Calculated properties

r²SCAN on PBEsol geometries predicts that randomly placed Al vacancies in Mo3Al (Pm-3n) (3.1 per 100 lattice sites, or 12% of the Al sites) has a rough share of the projected density of states at the Fermi level (on Al) of 0.0 % and a rough share of the projected density of states at the Fermi level (on Mo) of 100 %.

r²SCAN on PBEsol geometries predicts that Rh65C35 with an amorphous structure (melt-quenched) (remark: some light atoms bonded to each other; a learned potential made the glass) has a rough share of the projected density of states at the Fermi level (on Rh) of 96 % and a rough share of the projected density of states at the Fermi level (on C) of 4 %.

r²SCAN on PBEsol geometries predicts that randomly distributed Al_Re substitutional defects in Re2Al (I4/mmm) (6.2 per 100 lattice sites, or 9% of the Re sites) has a rough share of the projected density of states at the Fermi level (on Al) of 2 % and a rough share of the projected density of states at the Fermi level (on Re) of 98 %.

r²SCAN on PBEsol geometries predicts that W60N15O25 with an amorphous structure (melt-quenched) (remark: its elements have begun to separate, so it may depend on the cell's size; a learned potential made the glass) has a rough share of the projected density of states at the Fermi level (on W) of 92 %, a rough share of the projected density of states at the Fermi level (on N) of 3 % and a rough share of the projected density of states at the Fermi level (on O) of 5 %.

r²SCAN on PBEsol geometries gives randomly placed interstitial B atoms in Ti (P63/mmc) (3.1 per 100 lattice sites) a rough share of the projected density of states at the Fermi level (on Ti) of 100 % and a rough share of the projected density of states at the Fermi level (on B) of 0.0 %.

r²SCAN on PBEsol geometries gives randomly placed Si vacancies in OsSi (Pm-3m) (6.1 per 100 lattice sites, or 12% of the Si sites) a rough share of the projected density of states at the Fermi level (on Si) of 4 % and a rough share of the projected density of states at the Fermi level (on Os) of 96 %.

r²SCAN on PBEsol geometries gives randomly distributed Si_Ti substitutional defects in TiC (Fm-3m) (2.9 per 100 lattice sites, or 6% of the Ti sites) a rough share of the projected density of states at the Fermi level (on Ti) of 65 %, a rough share of the projected density of states at the Fermi level (on C) of 35 % and a rough share of the projected density of states at the Fermi level (on Si) of 1 %.

r²SCAN on PBEsol geometries gives Rh20Al80 with an amorphous structure (melt-quenched) (remark: a learned potential made the glass) a rough share of the projected density of states at the Fermi level (on Rh) of 59 % and a rough share of the projected density of states at the Fermi level (on Al) of 41 %.

r²SCAN on PBEsol geometries predicts that randomly distributed Si_Pd substitutional defects in PdSi (Pnma) (6.2 per 100 lattice sites, or 12% of the Pd sites) (remark: a cell changed shape, which a film might not allow) has a rough share of the projected density of states at the Fermi level (on Si) of 33 % and a rough share of the projected density of states at the Fermi level (on Pd) of 67 %.

r²SCAN on PBEsol geometries predicts that randomly distributed Si_Ti substitutional defects in TiSi (Pnma) (6.2 per 100 lattice sites, or 12% of the Ti sites) (remark: many defects may have changed form on relaxing) has a rough share of the projected density of states at the Fermi level (on Ti) of 88 % and a rough share of the projected density of states at the Fermi level (on Si) of 12 %.

r²SCAN on PBEsol geometries predicts that randomly placed Ge atoms on Si sites in WSi2 (I4/mmm) (3.2 per 100 lattice sites, or 5% of the Si sites) has a rough share of the projected density of states at the Fermi level (on W) of 82 %, a rough share of the projected density of states at the Fermi level (on Si) of 16 % and a rough share of the projected density of states at the Fermi level (on Ge) of 1 %.

r²SCAN on PBEsol geometries gives randomly distributed P_Mo substitutional defects in Mo (Im-3m) (3.0 per 100 lattice sites) a rough share of the projected density of states at the Fermi level (on Mo) of 99 % and a rough share of the projected density of states at the Fermi level (on P) of 1 %.

r²SCAN on PBEsol geometries predicts that randomly distributed Al_W substitutional defects in W2N (I41/amd) (3.1 per 100 lattice sites, or 5% of the W sites) has a rough share of the projected density of states at the Fermi level (on W) of 92 %, a rough share of the projected density of states at the Fermi level (on N) of 7 % and a rough share of the projected density of states at the Fermi level (on Al) of 0.0 %.

r²SCAN on PBEsol geometries gives vacancies created by randomly removing Rh atoms in RhSi (Pnma) (3.0 per 100 lattice sites, or 6% of the Rh sites) a rough share of the projected density of states at the Fermi level (on Si) of 10 % and a rough share of the projected density of states at the Fermi level (on Rh) of 90 %.

r²SCAN on PBEsol geometries gives randomly placed interstitial C atoms in NiAl (Pm-3m) (6.1 per 100 lattice sites, begun on the site that a DFT search chose) (remark: the interstitials may not be on their most stable site; many interstitials left their starting site; a cell changed shape, which a film might not allow; not fully relaxed) a rough share of the projected density of states at the Fermi level (on Ni) of 88 %, a rough share of the projected density of states at the Fermi level (on Al) of 8 % and a rough share of the projected density of states at the Fermi level (on C) of 4 %.

r²SCAN on PBEsol geometries gives vacancies created by randomly removing Ta atoms in TaSi2 (P6222) (3.2 per 100 lattice sites, or 10% of the Ta sites) a rough share of the projected density of states at the Fermi level (on Ta) of 79 % and a rough share of the projected density of states at the Fermi level (on Si) of 21 %.

r²SCAN on PBEsol geometries predicts that amorphous Ru2Si (melt-quenched) (remark: a learned potential made the glass) has a rough share of the projected density of states at the Fermi level (on Ru) of 98 % and a rough share of the projected density of states at the Fermi level (on Si) of 2 %.

r²SCAN on PBEsol geometries predicts that antisite mixing between the sublattices of RuSi (Pm-3m) (long-range order parameter 0.91, where 1 is ordered and 0 random) has a rough share of the projected density of states at the Fermi level (on Si) of 15 % and a rough share of the projected density of states at the Fermi level (on Ru) of 85 %.

r²SCAN on PBEsol geometries gives randomly distributed O interstitials in Al3Zr (I4/mmm) (D023 structure, 12.0 per 100 lattice sites) a rough share of the projected density of states at the Fermi level (on Zr) of 71 %, a rough share of the projected density of states at the Fermi level (on Al) of 23 % and a rough share of the projected density of states at the Fermi level (on O) of 6 %.

r²SCAN on PBEsol geometries gives amorphous Mo35Al65 (melt-quenched) (remark: a learned potential made the glass) a rough share of the projected density of states at the Fermi level (on Mo) of 90 % and a rough share of the projected density of states at the Fermi level (on Al) of 10 %.

r²SCAN on PBEsol geometries predicts that vacancies created by randomly removing Ti atoms in TiAl (P4/mmm) (11.8 per 100 lattice sites, or 24% of the Ti sites) (remark: the lattice partly rebuilt itself on relaxing; a cell changed shape, which a film might not allow; not fully relaxed) has a rough share of the projected density of states at the Fermi level (on Ti) of 96 % and a rough share of the projected density of states at the Fermi level (on Al) of 4 %.

r²SCAN on PBEsol geometries gives randomly distributed Ge_Si substitutional defects in NiSi2 (Fm-3m) (2.9 per 100 lattice sites, or 4% of the Si sites) a rough share of the projected density of states at the Fermi level (on Ni) of 65 %, a rough share of the projected density of states at the Fermi level (on Si) of 32 % and a rough share of the projected density of states at the Fermi level (on Ge) of 3 %.

r²SCAN on PBEsol geometries gives randomly distributed H_N substitutional defects in TaN (Fm-3m) (12.0 per 100 lattice sites, or 24% of the N sites) (remark: the perfect host distorts too) a rough share of the projected density of states at the Fermi level (on Ta) of 90 %, a rough share of the projected density of states at the Fermi level (on N) of 10 % and a rough share of the projected density of states at the Fermi level (on H) of 0.0 %.

r²SCAN on PBEsol geometries gives a random distribution of Cl on the Ir sublattice of IrAl (Pm3̄m, No. 221) (2.8 per 100 lattice sites, or 6% of the Ir sites) (remark: many defects may have changed form on relaxing) a rough share of the projected density of states at the Fermi level (on Ir) of 95 %, a rough share of the projected density of states at the Fermi level (on Al) of 3 % and a rough share of the projected density of states at the Fermi level (on Cl) of 2 %.

r²SCAN on PBEsol geometries predicts that randomly distributed Al_Ru substitutional defects in Ru (P63/mmc) (6.2 per 100 lattice sites) has a rough share of the projected density of states at the Fermi level (on Ru) of 100 % and a rough share of the projected density of states at the Fermi level (on Al) of 0.0 %.

r²SCAN on PBEsol geometries predicts that Rh80C20 with an amorphous structure (melt-quenched) (remark: some light atoms bonded to each other; not fully relaxed; a learned potential made the glass) has a rough share of the projected density of states at the Fermi level (on Rh) of 99 % and a rough share of the projected density of states at the Fermi level (on C) of 1 %.

r²SCAN on PBEsol geometries predicts that randomly placed Co vacancies in CoAl (Pm-3m) (2.8 per 100 lattice sites, or 6% of the Co sites) has a rough share of the projected density of states at the Fermi level (on Co) of 98 % and a rough share of the projected density of states at the Fermi level (on Al) of 2 %.

r²SCAN on PBEsol geometries gives randomly distributed Al_Ir substitutional defects in Ir (Fm-3m) (5.8 per 100 lattice sites) a rough share of the projected density of states at the Fermi level (on Ir) of 100 % and a rough share of the projected density of states at the Fermi level (on Al) of 0.0 %.

r²SCAN on PBEsol geometries predicts that randomly placed Al atoms on Cu sites in CuAl (C2/m) (6.0 per 100 lattice sites, or 12% of the Cu sites) has a rough share of the projected density of states at the Fermi level (on Al) of 32 % and a rough share of the projected density of states at the Fermi level (on Cu) of 68 %.

r²SCAN on PBEsol geometries gives antisite mixing between the sublattices of HfSi2 (Cmcm) (long-range order parameter 0.76, where 1 is ordered and 0 random) (remark: the lattice partly rebuilt itself on relaxing) a rough share of the projected density of states at the Fermi level (on Hf) of 69 % and a rough share of the projected density of states at the Fermi level (on Si) of 31 %.

r²SCAN on PBEsol geometries predicts that randomly distributed Si_Ta substitutional defects in TaC (Fm-3m) (2.9 per 100 lattice sites, or 6% of the Ta sites) has a rough share of the projected density of states at the Fermi level (on Ta) of 82 %, a rough share of the projected density of states at the Fermi level (on C) of 16 % and a rough share of the projected density of states at the Fermi level (on Si) of 2 %.

r²SCAN on PBEsol geometries predicts that randomly distributed N interstitials in CoSi (P213) (12.0 per 100 lattice sites) (remark: run without spin, though such a defect may be magnetic; not fully relaxed) has a rough share of the projected density of states at the Fermi level (on Co) of 92 %, a rough share of the projected density of states at the Fermi level (on Si) of 5 % and a rough share of the projected density of states at the Fermi level (on N) of 4 %.